First-principles data

Co$_{6}$MoNb (space group P$\bar{6}$m2, #187), -2.25% axial strain along [0001] at fixed cross-section / PBE / spin polarisation near the Fermi level: 8.42 % / energy relative to the unstrained cell: 9.248 meV/atom / uniaxial stress, positive in tension: -9.900 GPa
Se$_{4}$SnV, two-dimensional structure, in-plane uniaxial ε = +1%, ⊥ shortest lattice translation / PBEsol (remark: doubtful) / spin polarisation near the Fermi level: 31.69 % / largest spin moment on one atom: 0.621 μB